Computed values

Task: estimate the r²SCAN with a full core hole result for the O atom (of those within 4 Å) whose 1s level changes most at an O vacancy (charge +2) in amorphous phase of In-Ga-Zn-O with 5:1:3 cation stoichiometry (remark: such values missed their lab check; a learned potential made the glass; some sites aren't minima in HSE06; some sites include a lasting rearrangement of the glass).
Answer: O K-edge XAS centroid (528–548 eV, 1 eV broadening, calibrated to the measured ZnO peak, averaged over 27 sites) 538.38 eV, centroid energy Ec of the O K-edge X-ray absorption spectrum (integration window 528–548 eV, 1 eV broadening, measured ZnO peak as energy calibrant, smallest value for 27 sites) 537.89 eV, spectral centre of mass of the O K-edge absorption (528 to 548 eV, 1 eV smearing, calibrated using the measured peak of ZnO, maximum among 27 sites) 538.78 eV, 1σ spread of the O K-edge absorption centroid over 27 sites 0.23 eV, mean O K-edge absorption centroid energy of the 6 O atoms bonded to 2 In and 2 Zn (window 528–548 eV, broadening 1 eV, energy scale calibrated to the measured peak of ZnO) 538.34 eV and mean O K-edge absorption centroid energy of the 5 O atoms bonded to 3 In and 1 Zn (window 528–548 eV, broadening 1 eV, energy scale calibrated to the measured peak of ZnO) 538.21 eV

Q: What does r²SCAN with a full core hole give for a random O atom in amorphous phase of In-Ga-Zn-O with 1:4:1 cation stoichiometry (defect-free) (remark: such values missed their lab check; a learned potential made the glass)?
A: The spectral centre of mass of the O K-edge absorption (528 to 548 eV, 1 eV smearing, calibrated using the measured peak of ZnO, maximum among 64 sites) is 539.39 eV, the 1σ spread of the O K-edge absorption centroid over 64 sites is 0.23 eV, the mean O K-edge absorption centroid energy of the 12 O atoms bonded to 2 Ga and 1 Zn (window 528–548 eV, broadening 1 eV, energy scale calibrated to the measured peak of ZnO) is 538.72 eV, the center of gravity of the O K-edge absorption from 528 to 548 eV (mean of the 14 sites coordinated to 3 Ga, 1 eV broadening, energy scale calibrated to the measured ZnO peak) is 538.88 eV, the mean O K-edge absorption centroid energy of the 3 O atoms bonded to 3 Ga and 1 Zn (window 528–548 eV, broadening 1 eV, energy scale calibrated to the measured peak of ZnO) is 538.74 eV and the mean O K-edge absorption centroid energy of the 15 O atoms bonded to 1 In and 2 Ga (window 528–548 eV, broadening 1 eV, energy scale calibrated to the measured peak of ZnO) is 538.66 eV.

Q: What does r²SCAN with half a core hole give for the O atom (of those within 4 Å) whose 1s level changes most at an O vacancy (charge +2) in a-InGaZnO₄ obtained at a quenching rate of 3 K ps⁻¹ (remark: such values missed their lab check; a learned potential made the glass; some sites aren't minima in HSE06; some sites include a lasting rearrangement of the glass)?
A: The E_centroid (O K-edge XAS, 528–548 eV, 1 eV broadening, calibrated to expt. ZnO peak, avg. of the 4 sites bonded to 1 In + 1 Ga + 1 Zn) is 538.84 eV, the E_centroid (O K-edge XAS, 528–548 eV, 1 eV broadening, calibrated to expt. ZnO peak, avg. of the 4 sites bonded to 1 In + 1 Ga + 2 Zn) is 539.03 eV, the average defect-induced shift in the oxygen K-edge absorption onset over 38 sites, each referenced to the same atom without the defect is -0.13 eV, the minimum signed shift among 38 sites of the O K-edge NEXAFS onset from that of the same atom in the defect-free cell is -1.27 eV, the defect-induced shift of the O K-edge XAS onset for the same atom (highest of 38 sites) is 1.28 eV and the standard deviation (1σ) of the O K-edge absorption onset shift over 38 sites is 0.56 eV.

Task: estimate the r²SCAN with half a core hole result for the O atom (of those within 4 Å) whose 1s level changes most at an O vacancy (charge 0) in amorphous Ga-Zn oxide (Ga:Zn = 2:1) (remark: such values missed their lab check; a learned potential made the glass; some sites include a lasting rearrangement of the glass).
Answer: center of gravity of the O K-edge absorption from 528 to 548 eV (mean of the 13 sites coordinated to 3 Ga, 1 eV broadening, energy scale calibrated to the measured ZnO peak) 539.19 eV, mean O K-edge absorption centroid energy of the 3 O atoms bonded to 1 Ga and 3 Zn (window 528–548 eV, broadening 1 eV, energy scale calibrated to the measured peak of ZnO) 538.70 eV, average defect-induced shift in the oxygen K-edge absorption onset over 32 sites, each referenced to the same atom without the defect -0.43 eV, minimum signed shift among 32 sites of the O K-edge NEXAFS onset from that of the same atom in the defect-free cell -1.41 eV, defect-induced shift of the O K-edge XAS onset for the same atom (highest of 32 sites) 0.45 eV and standard deviation (1σ) of the O K-edge absorption onset shift over 32 sites 0.44 eV

Q: What does LAK with a full core hole on r²SCAN geometries give for a hydroxyl's O at interstitial H (charge +1) in amorphous phase of In-Ga-Zn-O with 1:1:2 cation stoichiometry (remark: such values missed their lab check; a learned potential made the glass; some sites include a lasting rearrangement of the glass)?
A: The spectral centre of mass of the O K-edge absorption (528 to 548 eV, 1 eV smearing, calibrated using the measured peak of ZnO, maximum among 34 sites) is 539.96 eV, the 1σ spread of the O K-edge absorption centroid over 34 sites is 0.26 eV, the mean O K-edge absorption centroid energy of the 4 O atoms bonded to 1 Ga and 1 Zn (window 528–548 eV, broadening 1 eV, energy scale calibrated to the measured peak of ZnO) is 539.27 eV, the mean O K-edge absorption centroid energy of the 7 O atoms bonded to 2 In and 1 Zn (window 528–548 eV, broadening 1 eV, energy scale calibrated to the measured peak of ZnO) is 539.12 eV, the mean O K-edge absorption centroid energy of the 3 O atoms bonded to 1 In and 1 Ga (window 528–548 eV, broadening 1 eV, energy scale calibrated to the measured peak of ZnO) is 539.47 eV and the E_centroid (O K-edge XAS, 528–548 eV, 1 eV broadening, calibrated to expt. ZnO peak, avg. of the 3 sites bonded to 1 In + 1 Ga + 1 Zn) is 539.65 eV.

Q: What does LAK with a full core hole on r²SCAN geometries give for a random O atom in amorphous In-Ga-Zn oxide (In:Ga:Zn = 4:2:3) (defect-free) (remark: such values missed their lab check; a learned potential made the glass)?
A: The centroid energy Ec of the O K-edge X-ray absorption spectrum (integration window 528–548 eV, 1 eV broadening, measured ZnO peak as energy calibrant, smallest value for 48 sites) is 538.03 eV, the spectral centre of mass of the O K-edge absorption (528 to 548 eV, 1 eV smearing, calibrated using the measured peak of ZnO, maximum among 48 sites) is 538.98 eV, the 1σ spread of the O K-edge absorption centroid over 48 sites is 0.23 eV, the mean O K-edge absorption centroid energy of the 4 O atoms bonded to 2 In and 1 Ga (window 528–548 eV, broadening 1 eV, energy scale calibrated to the measured peak of ZnO) is 538.41 eV and the mean O K-edge absorption centroid energy of the 4 O atoms bonded to 2 In and 1 Zn (window 528–548 eV, broadening 1 eV, energy scale calibrated to the measured peak of ZnO) is 538.42 eV.

Task: estimate the r²SCAN with half a core hole result for the O atom (of those within 4 Å) whose 1s level changes most at an O vacancy (charge +2) in amorphous phase of In-Ga-Zn-O with 1:3:6 cation stoichiometry (remark: such values missed their lab check; a learned potential made the glass; some sites aren't minima in HSE06; most sites include a lasting rearrangement of the glass).
Answer: mean O K-edge absorption centroid energy of the 3 O atoms bonded to 1 Ga and 2 Zn (window 528–548 eV, broadening 1 eV, energy scale calibrated to the measured peak of ZnO) 539.11 eV, mean O K-edge absorption centroid energy of the 6 O atoms bonded to 1 Ga and 3 Zn (window 528–548 eV, broadening 1 eV, energy scale calibrated to the measured peak of ZnO) 538.83 eV, E_centroid (O K-edge XAS, 528–548 eV, 1 eV broadening, calibrated to expt. ZnO peak, avg. of the 4 sites bonded to 1 In + 1 Ga + 1 Zn) 538.74 eV, E_centroid (O K-edge XAS, 528–548 eV, 1 eV broadening, calibrated to expt. ZnO peak, avg. of the 7 sites bonded to 1 In + 1 Ga + 2 Zn) 538.78 eV, mean O K-edge absorption centroid energy of the 3 O atoms bonded to 1 In and 3 Zn (window 528–548 eV, broadening 1 eV, energy scale calibrated to the measured peak of ZnO) 538.82 eV and center of gravity of the O K-edge absorption from 528 to 548 eV (mean of the 3 sites coordinated to 4 Zn, 1 eV broadening, energy scale calibrated to the measured ZnO peak) 538.80 eV